First-principles data

With DFT-LDA, we obtain for thallium gallium sulfide (TlGaS2) [I4/mcm] (using the TlGaSe2 cell parameters) a calculated band-gap energy of 0.54 eV. As measured, unstrained TlGaS2 (C2/c) has a band gap of 2.45 eV (direct).